Calculated properties

We ran DFT (PBEsol) on a (100)-oriented surface of CoCu$_{2}$ (space group #12) (6.1 Å thin film) and found that its net magnetic moment is 0.5 μB/atom.

We ran DFT-LDA on a film with its surfaces parallel to the (010) planes of GaSiTi$_{2}$ (about 10 Å thick, orientation given in the ordered crystal's axes, with aluminum in place of the outermost gallium) and found that its net magnetic moment is 0.1 μB/atom.

When a (001)-oriented surface of FeMo$_{2}$ (space group #69) (19.3 Å thin film) is calculated with PW91, the net magnetic moment is 0.8 μB/atom.

We ran DFT (PBE) on a (001)-oriented surface of Fe (space group #225) (9.1 Å thin film) (remark: doubtful) and found that its net magnetic moment is 1.6 μB/atom.